DFT results

a Si dangling bond (backed by three N) near the interface of Si3N4 on the polar faces of Al0.25Ga0.75N, 1.0 Å into the amorphous Si3N4 from interface 2, the N face, (000-1), of Al0.25Ga0.75N against Si3N4, total charge 0, reaction: Si-H + H2O → Si-OH + H2 by HSE06 (remark: one path at one site in one model; not checked against measurements) => energy of the initial state relative to the neutral passivated site alone and H2O in the gas 0.10 eV, energy of the transition state relative to the neutral passivated site alone and H2O in the gas 1.87 eV, energy of the final state relative to the neutral passivated site alone and H2O in the gas 0.42 eV
SiO₂ on (001) silicon, Si dangling bond (backed by three Si, a centre of the Pb family) near the interface, 0.9 Å into the Si from interface 1, total charge 0, reaction: Si-H + H2O → Si-OH + H2 by HISS (remark: one path at one site in one model; the reactants have a lower arrangement; not checked against measurements) => energy of the initial state relative to the neutral passivated site alone and H2O in the gas 0.33 eV
silicon dangling bond back-bonded to three oxygen atoms near the interface of SiO₂ with Si₀.₇₅Ge₀.₂₅(110) coherently strained to Si, 4.3 Å into the amorphous SiO2 from interface 2, total charge 0, reaction: Si-H + H2O → Si-OH + H2 by r2SCAN (remark: one path at one site in one model; may include a change elsewhere in the stack; not checked against measurements) => energy of the initial state relative to the neutral passivated site alone and H2O in the gas 0.33 eV, energy of the transition state relative to the neutral passivated site alone and H2O in the gas 1.21 eV, energy of the final state relative to the neutral passivated site alone and H2O in the gas -0.91 eV
Ge dangling bond back-bonded to three Ge atoms near the Al₂O₃/Ge(001) interface, 0.7 Å into the Ge from interface 1, the upper (001) face of Ge against Al2O3, total charge 0, reaction: Ge-H + H2O → Ge-OH + H2 by RPBE (remark: one path at one site in one model; an end point may not be fully relaxed; the path dips below its start; not checked against measurements) => energy of the initial state relative to the neutral passivated site alone and H2O in the gas 0.99 eV
Si dangling-bond defect of the Si_2O≡Si type near the interface of Al₂O₃ on Si(001), 0.6 Å into the Si from interface 2, the lower (001) face of Si against Al2O3, total charge 0, reaction: Si-F + H2O → Si-OH + HF by r2SCAN (remark: one path at one site in one model; an end point may not be fully relaxed; not checked against measurements) => energy of the initial state relative to the neutral passivated site alone and H2O in the gas -1.00 eV, energy of the transition state relative to the neutral passivated site alone and H2O in the gas 0.96 eV